Simulation summary

[MS2] SnCdSeTe, two-dimensional structure, strained +2% along both in-plane axes (remark: doubtful): ionization energy = 5.15 eV